At the r²SCAN+rVV10 level, BrCl5Cu (#2) shows a ρ of 2.76 g/cc, a decomposition energy (negative if stable) of 107 meV/atom and an atomisation energy per atom of 2.07 eV per atom.